First-principles data

When an O vacancy with added 2 F near the interface of amorphous HfO2 on amorphous In2O3 (1.0 Å into the amorphous HfO2 from interface 1) is calculated with HSE06 (remark: one site in one model; a lower structure may be missing; not checked against measurements), the binding energy of 2 F atoms relative to separate interstitials 5.1 Å into amorphous HfO2 (positive if bound), Fermi level at the amorphous In2O3 valence-band edge is 3.54 eV, the E_B (bound if positive) relative to 2 separate interstitial F atoms at 5.1 Å in a-HfO2, for E_F = E_midgap(a-In2O3) is 3.54 eV and the dissociation energy into 2 separate interstitial F atoms 5.1 Å into amorphous HfO2 (positive if bound), Fermi level at the conduction band minimum of amorphous In2O3 is 3.54 eV.